amorphous InGaZnO4 of low density (5.24 g/cm³), O atom (bonded to 1 In, 1 Ga and 2 Zn; 3.99 Å from the defect) at interstitial H (charge -1; as a hydroxyl; nearest metals Ga at 2.4 Å, Zn at 2.5 Å, Ga at 3.1 Å, Ga at 3.6 Å and Zn at 3.6 Å) / r2SCAN (remark: not checked against measurements; a learned potential made the glass; it may ionize in a larger cell; metals trap two of the electrons, and in HSE06 such forms are almost never as stable as charge +1; includes a lasting rearrangement of the glass; without the cell's charged background, about 0.2 eV higher per unit of positive charge; with the core hole its sign may differ) / initial-state O 1s binding energy relative to the average for oxygen in the defect-free film: -0.42 eV / initial-state oxygen 1s core-electron binding energy minus that of the same atom without the defect: -0.31 eV